Within r2SCAN, orthorhombic CuAlS<sub>2</sub> [Pna2<sub>1</sub>] is found to have a formation energy of -1.0 eV/atom.
Within r2SCAN, the (001) facet of monoclinic GdAlNb<sub>2</sub>O<sub>6</sub> [C2/m] is found to have a surface energy of 1.6 J/m2.